Simulation summary

* a-C:H network whose H atomic fraction is 36% (represented by C96H54), one NO molecule: rev-vdW-DF2 on r2SCAN+rVV10 geometries (remark: not checked against measurements; the glass is a bond-switching model; the search can miss sites where the gas takes an electron or reacts; in some cells a lower path may be missing, or the barrier is only a lower bound for its path, or the gas reacts beyond the saddle) gas permeation barrier, taken as the maximum insertion energy along the easiest path through the glass with respect to the free gas (median of 5 supercells) 1.27 eV, median Ea for diffusion (highest transition state on the easiest route through the glass vs. the most stable site, n = 5 cells) 1.38 eV
* clean (110) InP, reaction AsH2C(CH3)3(g) → AsHC(CH3)3* + H* (dissociative adsorption; AsHC(CH3)3 goes to the In atom and H to the P atom) at two bonded surface atoms (bare In and bare P), 1.47 nm² surface cell: r2SCAN+rVV10 zero-point vibrational energy (ZPVE) correction to the barrier from the adsorbed state -0.10 eV, ΔZPE‡ relative to the separated reactants -0.09 eV, zero-point vibrational energy (ZPVE) correction to the adsorption energy prior to reaction 0.01 eV, zero-point correction to the reaction energy (from the separated reactants to the product) 0.01 eV
* non-crystalline InGaZnO4 formed by cooling at 3 kelvin per picosecond, In atom (neighbours O at 2.12, 2.12, 2.27, 2.40 and 2.46 Å; H at 1.75 Å; nearest metal In at 3.23 Å; 1.75 Å from the defect) at an O vacancy holding one H (charge -1; as H on metal; the missing O was bonded to 2 In and 1 Ga; nearest metals Ga at 1.5 Å, In at 1.8 Å, In at 2.3 Å, Zn at 3.1 Å and Zn at 3.2 Å): DFT (r2SCAN) (remark: not checked against measurements; a learned potential made the glass; it may ionize in a larger cell; metals trap two of the electrons, and in HSE06 such forms are almost never as stable as charge +1; without the cell's charged background, about 0.2 eV higher per unit of positive charge; with the core hole its sign may differ) initial-state In 1s core-level binding energy shift relative to the In average in the defect-free film -0.30 eV, ΔEB(In 1s, initial state) with respect to the same site in the defect-free cell -0.41 eV
* single Bi atom on a freestanding h-BN monolayer with a tetravacancy made by removing one nitrogen atom and its three nearest neighbours, at the site where it adsorbs: r2SCAN+rVV10 (remark: this method missed its lab check) atom-to-midplane distance of the sheet 0.75 Å
* amorphous HfO2 with 6.7 OH per nm², reaction O-H* + Ru(tmm)(CO)3 → O-Ru(CO)3(tmm·H)* (Ru(tmm)(CO)3 = tricarbonyl(trimethylenemethane)ruthenium) at a full inhibitor layer of aniline (bound by aniline + OH* → C6H6N* + H2O; 4.2 per nm²), 1.19 nm² cell, gas at 10 Pa: transition-state theory on optB88-vdW//r2SCAN+rVV10 (remark: not checked against measurements; from a constrained structure, not a true saddle; one patch of a glass that a learned potential made; with estimated vibrations) log k (base 10, k in s⁻¹) for the surface reaction from the adsorbed state at 250 °C -30.6
* HfSiO4 (space group I41/amd), N on O's site next to a vacancy of O, charge +1, atom: N with 1 Si at 1.63 Å and 2 Hf at 2.15 Å, part of the defect: DFT (r2SCAN) ground-state q_Bader(N) -1.96 e
* an O vacancy with added H near the interface of amorphous Al2O3 on amorphous InGa3Zn2O8, 1.2 Å into the amorphous Al2O3 from interface 1: DFT (r2SCAN) (remark: one site in one model; one charge is only metastable; the same calculation in HSE06 missed its lab check) defect level (+1/0) above EV of a-InGa3Zn2O8 3.74 eV, defect level (+1/-1) above EV of a-InGa3Zn2O8 3.16 eV, defect level (0/-1) above EV of a-InGa3Zn2O8 2.57 eV
* methylated a-SiO2 representing SiOCH, with surface densities of 2.8 nm⁻² for Si-CH3 and 1.4 nm⁻² for OH, reaction O-H* + Ru(EtCp)2 → O-Ru(EtCp)* + EtCpH (Ru(EtCp)2 = bis(ethylcyclopentadienyl)ruthenium) at a full inhibitor layer of (dimethylamino)dimethyl(3,3,3-trifluoropropyl)silane (bound by SiMe2(C2H4CF3)(NMe2) + H* → SiC5H10F3* + C2H7N; 0.7 per nm²), surface cell area 1.45 nm², p = 10 Pa: transition-state theory on rev-vdW-DF2//r2SCAN+rVV10 (remark: not checked against measurements; an unconfirmed saddle; includes a rearrangement of the surface; one patch of a glass that a learned potential made; the slab may have a lower form; with estimated vibrations) lg(r_net / s⁻¹) per site, competing pathways excluded, T = 150 °C -24.8, lg(r_net / s⁻¹) per site, competing pathways excluded, T = 250 °C -19.5, lg(r_net / s⁻¹) per site, competing pathways excluded, T = 350 °C -16.2